Computed values

- Ag2CuAl [Cm], Cm order with 50% unlike pairs: DFT (r2SCAN) (remark: doubtful) energy relative to the Cm ordering with 100% unlike pairs 16.66 meV per atom